Na2Mn3Cl8(0001) surface [R-3m] (outermost layer Na, subsurface 4 Cl) was studied in r²SCAN+U, where its out-of-plane displacement of outer sodium atoms (positive away from the slab centre) equals -0.65 Å.
Within r²SCAN with HSE06 band edges, a S substitutional on F in podlesnoite (BaCa2(CO3)2F2) (in the growth regime where the defect forms most readily) is found to have an E_form (EF at midgap) of 2.40 eV.